Computed values

Q: What does optB88-vdW//r²SCAN+rVV10 give for (cyclopentadienyl)trimethoxohafnium adsorbed on a full inhibitor layer of butanethiol (bound by BuSH → C4H9S* + ½ H2; 6.1 per nm²) on bare (110) face of tungsten (in-plane cell area 1.48 nm²) (remark: not checked against measurements)?
A: The molecular ΔE_ads (negative for binding) is -0.59 eV.

Q: What does RPBE//r²SCAN+rVV10 give for dicarbonyl(cyclopentadienyl)(ethyl)ruthenium adsorbed on bare TiN(100) (1.16 nm² cell) (remark: not checked against measurements)?
A: The molecular ΔE_ads (negative for binding) is 0.47 eV.

Task: estimate the HSE06-D3(BJ)//r²SCAN+rVV10 result for bis(acetylacetonato)dioxomolybdenum adsorbed on a full inhibitor layer of acetylacetone (enol) (bound by Hacac + OH* → C5H7O2* + H2O; 3.6 per nm²) on amorphous Al2O3 with 7.2 OH/nm² (in-plane cell area 1.11 nm²) (remark: not checked against measurements; crowded by its periodic images; one patch of a glass that a learned potential made; the slab has a lower form).
Answer: molecular ΔE_ads (negative for binding) -0.85 eV

Task: estimate the rev-vdW-DF2//r²SCAN+rVV10 result for RuO4 adsorbed on a full inhibitor layer of ethanol (bound by EtOH → C2H5O* + ½ H2; 5.7 per nm²) on bare (0001) face of ruthenium (in-plane cell area 1.57 nm²) (remark: not checked against measurements; the adsorbed precursor is ionized, so this holds only at about one per cell).
Answer: molecular ΔE_ads (negative for binding) -0.93 eV

Q: What does rev-vdW-DF2//r²SCAN+rVV10 give for H2 adsorbed on a full inhibitor layer of butylphosphonic acid (bound by BuPO3H2 → PC4H10O3* + H*; 3.8 per nm²) on bare C54-TiSi2(001) (1.57 nm² cell) (remark: r2SCAN+rVV10 missed its lab check on layers' densities and losses; the slab has a lower form)?
A: The molecular ΔE_ads (negative for binding) is -0.02 eV.

Task: estimate the r²SCAN+rVV10 result for tricarbonyl(trimethylenemethane)ruthenium adsorbed on a full inhibitor layer of (dimethylamino)dimethyl(octyl)silane (bound by SiMe2(nOct)(NMe2) + H* → SiC10H23* + C2H7N; 2.8 per nm²) on amorphous SiO2 with 4.1 OH/nm² (in-plane cell area 1.45 nm²) (remark: not checked against measurements; one patch of a glass that a learned potential made; the slab has a lower form).
Answer: molecular ΔE_ads (negative for binding) -0.75 eV

Task: estimate the rev-vdW-DF2//r²SCAN+rVV10 result for H2 adsorbed on copper native-oxide model Cu2O(100) (5.6 bridging OH nm⁻²) with the O-WF5* formed by O-H* + WF6 → O-WF5* + HF (in-plane cell area 1.43 nm²) (remark: not checked against measurements).
Answer: molecular ΔE_ads (negative for binding) -0.07 eV

Q: What does optB88-vdW//r²SCAN+rVV10 give for tetrakis(dimethylamido)hafnium adsorbed on a full inhibitor layer of butanethiol (bound by BuSH + NH2* → C4H9S* + NH3; 3.4 per nm²) on Si(100)-2×1 fully covered by H–Si–Si–NH2 dimers with the same orientation along the row (in-plane cell area 1.18 nm²) (remark: not checked against measurements)?
A: The molecular ΔE_ads (negative for binding) is -0.92 eV.

Q: What does optB88-vdW//r²SCAN+rVV10 give for tetrakis(dimethylamido)hafnium adsorbed on a full inhibitor layer of (dimethylamino)trimethylsilane (bound by SiMe3(NMe2) → SiC5H14N* + ½ H2; 1.9 per nm²), less one molecule per cell, on clean c-TaN(100), distorted (in-plane cell area 1.54 nm²) (remark: not checked against measurements; its electronic state is in doubt; the ideal slab's distortion is peculiar to this cell)?
A: The molecular ΔE_ads (negative for binding) is -1.48 eV.

Task: estimate the optB88-vdW//r²SCAN+rVV10 result for methoxo(methyl)bis(methylcyclopentadienyl)hafnium adsorbed on chlorinated monoclinic HfO2(-111), with 2.3 terminal Cl and 6.9 bridging Cl per nm² (1.31 nm² cell) (remark: not checked against measurements; includes the strain of a crowded layer).
Answer: molecular ΔE_ads (negative for binding) -0.95 eV

Q: What does optB88-vdW//r²SCAN+rVV10 give for bis(cyclopentadienyl)ruthenium adsorbed on bare W-terminated (0001) WC (in-plane cell area 0.88 nm²) (remark: not checked against measurements; a lower, reacted state exists; the adsorbed molecule has a nearly broken bond)?
A: The molecular ΔE_ads (negative for binding) is -1.87 eV.

Q: What does r²SCAN+rVV10 give for Si(NCO)4 adsorbed on bare (111) face of copper (in-plane cell area 0.88 nm²)?
A: The molecular ΔE_ads (negative for binding) is -0.80 eV.

Q: What does rev-vdW-DF2//r²SCAN+rVV10 give for H2 adsorbed on hydroxylated monoclinic ZrO2(-111) (4.5 bridging OH per nm²) bearing the product of O-H* + MoOF4 → O-MoOF3* + HF (in-plane cell area 1.33 nm²) (remark: not checked against measurements; includes a rearrangement of the surface)?
A: The molecular ΔE_ads (negative for binding) is -0.09 eV.

Task: estimate the HSE06-D3(BJ)//r²SCAN+rVV10 result for HfCl4 adsorbed on a full inhibitor layer of bis(dimethylamino)dimethylsilane (bound by SiMe2(NMe2)2 + H* → SiC4H12N* + C2H7N; 2.0 per nm²) on amorphous MoO3, OH coverage 4.1 nm⁻² (native MoOx model) (in-plane cell area 1.46 nm²) (remark: not checked against measurements; one patch of a glass that a learned potential made).
Answer: molecular ΔE_ads (negative for binding) -0.92 eV

Task: estimate the r²SCAN+rVV10 result for tricarbonyl(2,3-dimethylbutadiene)ruthenium adsorbed on OH-functionalized 4H-SiC(0001) with one group on each top-layer Si atom (in-plane cell area 0.98 nm²) (remark: not checked against measurements; on the hexagonally stacked one of this polytype's two terraces).
Answer: molecular ΔE_ads (negative for binding) -0.62 eV

Task: estimate the optB88-vdW//r²SCAN+rVV10 result for MoCl5 adsorbed on a full inhibitor layer of aniline (bound by aniline → aniline*; 1.3 per nm²) on bare (111) face of iridium (in-plane cell area 1.59 nm²) (remark: not checked against measurements).
Answer: molecular ΔE_ads (negative for binding) -3.83 eV